amorphous InGaZnO4 of low density (4.75 g/cm³), H atom (neighbours Zn at 1.63 Å (which has 2 O), In at 1.97 Å (5 O); nearest O at 2.86 and 2.88 Å) at an O vacancy holding one H (charge 0; as H on metal; the missing O was bonded to 2 In and 1 Zn; nearest metals Zn at 1.7 Å, In at 2.3 Å, In at 2.4 Å, Ga at 3.2 Å and Ga at 3.7 Å) by DFT (r2SCAN) (remark: not checked against measurements; a learned potential made the glass; this form is never the stable one in HSE06) -> isotropic ¹H hyperfine coupling 95 MHz, principal ¹H hyperfine value (smallest in size) 91.0 MHz, principal ¹H hyperfine value (middle in size) 92.0 MHz, principal ¹H hyperfine value (largest in size) 104 MHz